Within r²SCAN, the point defect Na_Hf in monoclinic HfO2 in P21/c, No. 14 (net spin 1 μB at charge -2 and 0 μB at charge -3) (remark: one charge is never the lowest (negative U)) is found to have a mass-weighted displacement ΔQ between the charge states (-2/-3) of 3.29 amu^½ Å and a largest displacement of an atom between the charge states (-2/-3) of 0.26 Å.